Simulation summary

We ran DFT-r2SCAN on the (131) facet of Mg₅Ga₆ (Cmmm) and found that its surface energy γ is 0.75 J m⁻².
We ran r2SCAN+rVV10, from the optical spectrum on Sc₃Tc (P6₃/mmc) and found that its Drude plasma frequency is 3.22 eV.
When ferroelectric orthorhombic zirconium oxide is calculated with DFT-r2SCAN (remark: without LO-TO splitting), the maximum zone-center phonon frequency (no LO-TO splitting) is 724 cm-1. Experimentally, ZrO2 (monoclinic, P21/c) has a highest zone-centre phonon of 757 cm⁻¹ (highest Raman-active mode, Raman spectroscopy).
We ran DFT-r2SCAN on Zr₆ZnTe₂ (P6̄2m) and found that its electron-phonon resistivity at 300 K is 83.9 μΩ·cm.
When Ba₅In₄Te₄S₇ (Imm2) is calculated with HSE06+D3, the ΔE_f is -1.54 eV atom⁻¹.
We ran DFT-r2SCAN on Pt₄Cu₃Ge (I4/mmm) and found that its B_0 is 213 GPa.
We ran r2SCAN+rVV10 on 2H-LiNbSe₂ and found that its modulus of rigidity is 53 GPa and its elastic modulus is 129 GPa.
We ran Boltzmann equation in the hybrid HSE06 on ordered Ge₀.₅Si₀.₅O₂ (I4̄) and found that its κ_C/(κ_P + κ_C) at 300 K (phonon BTE, HSE06) is 2.07 %, its max/min LTC anisotropy at 300 K (DFT-HSE06 + BTE) is 1.39, its lattice contribution to the thermal conductivity at 300 K, minimized over direction (Boltzmann equation, HSE06 hybrid functional) is 8.42 W/m-K, its mean relative phonon linewidth at 300 K (BTE, HSE06) is 1.98 % and its orientation-averaged phonon thermal conductivity at 300 K calculated with the HSE06 hybrid functional is 10.6 W/m-K.
We ran linear response in r2SCAN on Zr5N6 (C2/m) and found that its EPC constant λ is 0.79.
When Bi₂CuFeO₆ (P2₁/c) is calculated with r2SCAN+U, the theoretical minimum vertical gap between the valence and conduction bands is 0.43 eV.
When Hf₆N (P3̄1m) is calculated with DFT-r2SCAN, the ΔE_f is -0.60 eV atom⁻¹.
When ErAuAl₄Ge₂ (R3̄m) is calculated with DFT-r2SCAN, the ΔE_f is -0.50 eV atom⁻¹.
We ran r2SCANh on HgZn3S4 (Pmn21) (remark: without LO-TO splitting) and found that its maximum zone-center phonon frequency (no LO-TO splitting) is 337 cm-1.
We ran DFT-r2SCAN on the (201̄) facet of Sr₃In₄Al₂ (Cm) and found that its surface energy γ is 0.63 J m⁻².
When the (0001) surface of TbZnAl (P63/mmc) is calculated with DFT-r2SCAN, the surface energy γ is 1.33 J m⁻².
We ran r2SCAN, at 300 K with vibrations on FeCo₂Sn₃ (Pmma) and found that its equilibrium volume at 300 K (r2SCAN + phonons) is 17.79 Å³/atom.
We ran strained cells' levels (r2SCAN, without spin-orbit coupling) on Li₂PdO₂ (Immm) and found that its hole deformation potential Ξ_h is 1.7 eV.
We ran DFT-HSE06 on K₂DyCl₅ (Pnma) (remark: 4f levels left out) and found that its theoretical minimum vertical gap between the valence and conduction bands is 6.47 eV and its theoretical band gap in the presence of spin-orbit coupling is 6.39 eV.
We ran r2SCAN+rVV10 on MgSn2O3 (Cmcm) and found that its B_0 is 41 GPa.
When the (010) facet of Mg₂CdSe₃ (Cc) is calculated with r2SCAN+rVV10, the surface energy γ is 0.56 J m⁻².
When ScInS₃ (R3c) is calculated with r2SCAN+rVV10, the atomic volume is 21.6 Å³/atom.
We ran r2SCAN+rVV10 on the (001) facet of ordered Cd₀.₅Zn₀.₅SnAs₂ (I4̄) and found that its surface energy γ is 0.81 J m⁻².
When Dy6TlSi2 (P-62m) is calculated with r2SCAN, with independent particles, the film k at 193 nm is 1.85 and the index of refraction of the film at 193 nm is 1.44.
We ran Meep, on r2SCAN on Ca₂AgIn (Pmma) and found that its photomask dense-line image contrast is 95.4 % and its best focus (BF) difference between two pitches on the photomask is 14.1 nm.